Computed values

Zr at the Σ5 (210)[001] symmetric tilt grain boundary in fcc Rh, substituting on the most compressed Rh site, one solute atom per 0.81 nm²
functional: r²SCAN
remark: this method missed its lab check
segregation energy from a substitutional site in bulk Rh (negative if bound): -0.20 eV